First-principles data

Crystal & Symmetry & System & measured & Method & Remark & Result \\
\hline
YPtP & P6̄m2, hexagonal & - & - & DFT-PBEsol & - & density of states N(E) averaged over approximately E_F ± 0.2 eV 0.387 states/eV per atom; ⟨v_F⟩ 5.352 10⁵ m/s; Voigt–Reuss–Hill shear modulus 55.08 GPa; modulus of elasticity (Hill average) 146.0 GPa; elastic stiffness c11 260.0 GPa; elastic stiffness c12 165.6 GPa \\
RhAgNiAl5 & P3m1 & - & - & DFT-r2SCAN & - & density of states N(E) averaged over approximately E_F ± 0.2 eV 0.220 states/eV per atom \\
ZrNbN & P4/nmm, tetragonal & - & - & mBEEF & - & density of states N(E) averaged over approximately E_F ± 0.2 eV 0.453 states/eV per atom \\
MnFe₄Pd₂Ni & P4/mmm, tetragonal & +2.4% uniaxial strain along [100], other dimensions held & - & TPSS & - & density of states N(E) averaged over approximately E_F ± 0.2 eV 0.733 states/eV per atom; spin polarisation in the vicinity of the Fermi level -52.87 %; maximum spin magnetic moment on a single atom 3.314 μ_B \\
Pt₄AuCu₅ & P4/mmm, tetragonal & - & - & DFT-r2SCAN & - & density of states N(E) averaged over approximately E_F ± 0.2 eV 0.612 states/eV per atom \\
indium (In) & I4/mmm, tetragonal & - & C11 = 45.1 GPa (tetragonal, In type), C12 = 40.06 GPa (tetragonal, single crystal, 300 K, adiabatic), C13 = 41.51 GPa (tetragonal, single crystal, 300 K, adiabatic), C33 = 44.4 GPa (single crystal, 293 K) & DFT-r2SCAN & - & density of states N(E) averaged over approximately E_F ± 0.2 eV 0.444 states/eV per atom; ⟨v_F⟩ 15.57 10⁵ m/s; elastic stiffness c11 38.22 GPa; elastic stiffness c12 48.48 GPa; elastic stiffness c13 42.67 GPa; elastic stiffness c33 39.98 GPa \\
Pd₃In & Pm3̄m, cubic & +2.4% biaxial strain in the (110) plane & - & rSCAN & - & density of states N(E) averaged over approximately E_F ± 0.2 eV 0.750 states/eV per atom; ⟨v_F⟩ 3.738 10⁵ m/s; E(ε) − E(0) 12.62 meV per atom; mean biaxial stress (tension positive) 5.204 GPa \\
Ti3GaC & Pm-3m & -3% biaxial strain in the (001) plane & - & r2SCAN+SOC & - & density of states N(E) averaged over approximately E_F ± 0.2 eV 0.605 states/eV per atom; E(ε) − E(0) 34.06 meV per atom; mean biaxial stress (tension positive) -13.60 GPa \\
NiAg₂Cu₄ & R3m, rhombohedral & at 15 GPa & - & DFT-r2SCAN & - & density of states N(E) averaged over approximately E_F ± 0.2 eV 0.371 states/eV per atom; spin polarisation in the vicinity of the Fermi level -21.17 %; maximum spin magnetic moment on a single atom 0.440 μ_B \\
LiHf₃O₆ & Cm, monoclinic & on the lattice of LiTi3O6 & - & MS-B86bl & - & density of states N(E) averaged over approximately E_F ± 0.2 eV 0.190 states/eV per atom \\
Sr₂Cu₂HgO₂Se₂ & I4/mmm, tetragonal & - & - & DFT-PBEsol & - & density of states N(E) averaged over approximately E_F ± 0.2 eV 0.054 states/eV per atom \\
AuAgCu2In2 & P3m1 & - & - & DFT-HSE06 & - & density of states N(E) averaged over approximately E_F ± 0.2 eV 0.178 states/eV per atom \\
LiMgBi & Cmcm, orthorhombic & - & - & rev-vdW-DF2 & - & density of states N(E) averaged over approximately E_F ± 0.2 eV 0.445 states/eV per atom \\
beta-CoGa & - & -1.5% biaxial strain in the (111) plane & - & DFT-PBEsol & - & density of states N(E) averaged over approximately E_F ± 0.2 eV 0.678 states/eV per atom; ⟨v_F⟩ 2.677 10⁵ m/s; E(ε) − E(0) 7.312 meV per atom; mean biaxial stress (tension positive) -6.263 GPa \\
V₈Zn & I4/mmm, tetragonal & +0.5% uniaxial strain along [100] & - & DFT-r2SCAN & doubtful: the average over energy may be far from the value at the Fermi level itself, and can even change the other way & density of states N(E) averaged over approximately E_F ± 0.2 eV 1.168 states/eV per atom \\
TiTaCr & Imma & - & - & OFR2 & - & density of states N(E) averaged over approximately E_F ± 0.2 eV 0.936 states/eV per atom \\
V₂CrTe₆ & C2/m, monoclinic & - & - & vdW-DF & - & density of states N(E) averaged over approximately E_F ± 0.2 eV 0.682 states/eV per atom; spin polarisation in the vicinity of the Fermi level 66.73 %; maximum spin magnetic moment on a single atom 2.790 μ_B \\
A15 V3Ir & Pm-3n & +2.4% biaxial strain in the (110) plane & - & DFT-r2SCAN & doubtful & density of states N(E) averaged over approximately E_F ± 0.2 eV 0.624 states/eV per atom \\
SrIr₄P₃ & P4/mmm, tetragonal & - & - & LDA (VWN) & - & density of states N(E) averaged over approximately E_F ± 0.2 eV 0.367 states/eV per atom \\
Cr₂FePtNi₂ & P4mm, tetragonal & - & - & MS1 & - & density of states N(E) averaged over approximately E_F ± 0.2 eV 0.818 states/eV per atom; spin polarisation in the vicinity of the Fermi level 11.12 %; maximum spin magnetic moment on a single atom 2.852 μ_B \\
Sc₆RuTe₂ & P6̄2m, hexagonal & -1.5% uniaxial strain along [1-100] & - & DFT-PBEsol & doubtful: the cells may differ in a second way, such as a distortion that only some of them made, so their differences needn't come from the stated change & density of states N(E) averaged over approximately E_F ± 0.2 eV 1.006 states/eV per atom \\
ZnPbTi4N2 & P-6m2 & - & - & r2SCAN-L & - & density of states N(E) averaged over approximately E_F ± 0.2 eV 0.609 states/eV per atom \\
MnRu₂Al₃ & P4/mmm, tetragonal & - & - & DFT-PBEsol & - & density of states N(E) averaged over approximately E_F ± 0.2 eV 0.614 states/eV per atom; spin polarisation in the vicinity of the Fermi level -24.00 %; Voigt–Reuss–Hill shear modulus 98.06 GPa; modulus of elasticity (Hill average) 247.8 GPa; elastic stiffness c11 270.6 GPa; elastic stiffness c12 89.55 GPa \\
ThCr2Si2-type BaRh2As2 & I4/mmm & +2% uniaxial strain along [001] & - & DFT-PBEsol & - & density of states N(E) averaged over approximately E_F ± 0.2 eV 0.612 states/eV per atom; E(ε) − E(0) 1.588 meV per atom; σ_uniaxial (tensile > 0) 1.382 GPa \\